According to HSE06 hybrid DFT, a (001) slab of CsTl₂NbTe₄ (space group I4̄2m) (thickness t = 9.0 Å) has an electron affinity χ of 3.28 eV. According to HSE12s, MnAuZn₂ (space group I4̄m2) has a calculated VBM–CBM gap of 0.00 eV. According to DFT (PBEsol), a (100) slab of SrRuSb₂ (space group P4/nmm) (thickness t = 10.9 Å) has a work function of 3.97 eV. At the OFR2 level, the neutral Bᵢ defect in Ru₂CuAl₃ (space group P4/nmm) (24-atom supercell) shows a near-Fermi-level density of states (DOS, window half-width ≈ 0.4 eV) of 0.359 states/eV per atom. At the r2SCAN meta-GGA level, a (111) film of EuPd3 (about 7 Å thick, with Sc for the outermost Eu) shows a work function of 4.59 eV. According to AM05, a (001) slab of LaAuIn (space group Pnma) (thickness t = 12.3 Å) (remark: doubtful: it includes the strain energy of another functional's geometry) has a specific surface energy of 1.21 J/m^2. At the HSE06 hybrid DFT level, RuSn₄ (space group Ccce) shows a near-Fermi-level density of states (DOS, window half-width ≈ 0.2 eV) of 0.445 states/eV per atom. According to DFT (PBEsol), BaSrCa2Sb2O (space group Imm2) has a polycrystalline longitudinal elastic wave velocity vl of 3.956 km s⁻¹, an aggregate shear-wave velocity VS of 2.306 km s⁻¹ and a Debye temperature from elastic constants of 248.3 K. At the PET-MAD-S 1.6 (machine-learned potential) level, Pd₂AgSb (space group Fm3̄m) shows an E_form of -0.30 eV atom⁻¹. At the DFT-LDA level, the Ga_Al defect in hexagonal CsAlF₄ (1/6 substitution) (remark: doubtful: it includes the strain energy of another functional's geometry) shows a ΔE_sub of 3.92 eV. At the MS-B86bl level, the neutral Vac_Ni defect in La₂Ni₂Sn (space group P4/mbm) (30-atom supercell) shows a near-Fermi-level density of states (DOS, window half-width ≈ 0.4 eV) of 0.729 states/eV per atom. At the HSE06 hybrid DFT level, a neutral Ca-on-As antisite in Ca3AsP2 (space group P-62m) (36-atom cell, from the pure elements) (remark: doubtful: it includes the strain energy of another functional's geometry) shows a ΔEf of 4.82 eV. According to mBEEF, MgRh₃B (space group Pm3̄m) has a near-Fermi-level density of states (DOS, window half-width ≈ 0.4 eV) of 0.690 states/eV per atom. According to DFT-LDA, SrPdPO₅ (space group C2/c) has a near-Fermi-level density of states (DOS, window half-width ≈ 0.4 eV) of 0.498 states/eV per atom. At the MGGAC level, Ru₅NiAl₆ (space group P4/mmm) shows a near-Fermi-level density of states (DOS, window half-width ≈ 0.4 eV) of 0.596 states/eV per atom. According to DFT (PBEsol), Mg₂AuAg (space group Fm3̄m) has a near-Fermi-level density of states (DOS, window half-width ≈ 0.4 eV) of 0.275 states/eV per atom.